Computed values

Crystal, Space group, Theory, Remark, Result
Ag₆Cu₃F₁₄, P3, r2SCAN, -, enthalpy of formation -1.37 eV per atom
Rb₂MoAs₂O₉, P-1, r2SCAN, -, electron effective mass at 14° from c* 1.8 m0; effective electron mass along a direction 8° from [010] 12 m0
Li2ZnGa, F-43m, r2SCAN, -, Drude plasma energy ħΩ_p 7.46 eV; √⟨v_F²⟩ 11.6 ×10⁵ m/s; figure of merit ρ0λ 10.4 ×10⁻¹⁶ Ω m²
Sr₃Mg₄Pd₄, Immm, r2SCAN, -, Vzz(Mg) -0.29 ×10²¹ V/m²; magnesium electric field gradient (EFG) asymmetry parameter 0.23; absolute value of the nuclear quadrupole coupling constant of magnesium 1.42 MHz; highest pure quadrupole resonance frequency of magnesium 0.421 MHz
Ti₂ON₂, P1, r2SCAN, -, titanium 3d occupation number per atom 2.1; occupied Ti 3d band center relative to the valence band maximum -3.30 eV; oxygen 2p occupation number per atom 4.9; occupied O 2p band center relative to the valence band maximum -4.09 eV; nitrogen 2p occupation number per atom 4.1; occupied N 2p band center relative to the valence band maximum -2.56 eV
TaMnCoAl, F-43m, r2SCAN shifted to the HSE06 gap, -, long-wavelength refractive index 4.68; ε∞ 21.9; n at 589 nm 6.33; direct absorption edge (α = 1 μm⁻¹) 1.58 eV; calculated blueshift of the absorption onset from the bandgap 0.08 eV; direct absorption edge (α = 10 μm⁻¹) 1.79 eV
Sc₂Co₂Zn, Immm, r2SCAN, -, 44 component of the elastic stiffness tensor in Voigt notation 24.5 GPa; 55 component of the elastic stiffness tensor in Voigt notation 46.5 GPa; 66 component of the elastic stiffness tensor in Voigt notation 51.4 GPa
TcBe₂₂, Fd-3m, r2SCAN, -, average QTAIM atomic volume of Tc 42.0 Å^3; average QTAIM atomic volume of Be 4.2 Å^3
C11H6AgNO4, P-1, r2SCAN+rVV10, -, average QTAIM atomic volume of Ag 19.1 Å^3; average QTAIM atomic volume of C 8.5 Å^3; average QTAIM atomic volume of O 16.0 Å^3; average QTAIM atomic volume of N 13.2 Å^3; average QTAIM atomic volume of H 5.4 Å^3
Na₂AgSb, Cmcm, r2SCAN+rVV10, -, Vzz(Sb) -8.25 ×10²¹ V/m²; antimony electric field gradient (EFG) asymmetry parameter 0.81; absolute value of the nuclear quadrupole coupling constant of antimony 108 MHz; highest pure quadrupole resonance frequency of antimony 29.6 MHz
Ba₂MgPt₃Ga₄, P-4m2, r2SCAN, -, free-carrier plasma energy without interband screening 3.93 eV; smallest principal Drude plasma energy ħω_p 2.98 eV; lowest plasmon energy 11.91 eV; −ε1/ε2 at 633 nm 0.34; solar-weighted absorptance of an optically thick sample 38 %; luminous transmittance of a 10 nm thick film 30 %
Rb₂CrH₅, P4/mmm, r2SCAN, -, first-neighbor distance r(Cr–H) 1.74 Å; first-neighbor distance r(Rb–H) 2.92 Å
Cu12GeSi3, P4/mmm, r2SCAN, -, average QTAIM charge of Cu 0.01 e; average QTAIM charge of Ge -0.12 e; average QTAIM charge of Si 0.02 e
MnCo2, Cmmm, r2SCAN, -, ε2^inter(3 eV) 20; ε2^inter(5 eV) 6.9
Ca5Mg2, R-3m, r2SCAN, -, reflectivity at 450 nm 56 %; reflectivity at 550 nm 71 %; reflectivity at 633 nm 75 %; reflectivity at 650 nm 76 %
TaVW₂S₈, Pmm2, r2SCAN+rVV10, "metallic, and in good metals electrons carry most of the heat", K/μ 1.59; speed of longitudinal sound waves 4.03 km s⁻¹; shear-wave speed cs 2.35 km s⁻¹; mean sound speed 2.61 km s⁻¹; Debye temperature 295 K; minimum lattice thermal conductivity κ_min 0.70 W m-1 K-1
NdPt, Pnma, r2SCAN, -, density of electronic states at εF 0.53 per eV per atom
C16H8F6O2, P21/c, r2SCAN+rVV10, -, calculated direct gap Eg^dir 2.93 eV
NbRh₆Pt₂, C2/m, r2SCAN, -, average interband contribution to Im(ε) in the 800–2500 nm range 100
Au₅Sn₇, C2/m, r2SCAN, -, Drude plasma energy ħΩ_p 5.38 eV; √⟨v_F²⟩ 8.45 ×10⁵ m/s; figure of merit ρ0λ 15.5 ×10⁻¹⁶ Ω m²; minimum unscreened plasma frequency 4.38 eV; largest principal value of ωp 6.45 eV; electrical resistivity times electron mean free path (ρ·λ) for transport along the best axis 11.7 ×10⁻¹⁶ Ω m²
TaTe₄, P4/mcc, r2SCAN+rVV10, -, width of the energy range where the principal components of Re ε differ in sign 0.02 eV; average interband contribution to Im(ε) in the 800–2500 nm range 12
LiSr₂ReN₄, P2₁/m, HSE06, -, calculated bandgap 2.86 eV
Sr₂Pt₈Ge, Amm2, r2SCAN, "metallic, and in good metals electrons carry most of the heat", K/μ 2.82; speed of longitudinal sound waves 3.99 km s⁻¹; shear-wave speed cs 1.96 km s⁻¹; mean sound speed 2.20 km s⁻¹; Debye temperature 245 K; minimum lattice thermal conductivity κ_min 0.62 W m-1 K-1
Sc₆Co₂In, Immm, r2SCAN, -, magnetic moment 0.01 μ_B/atom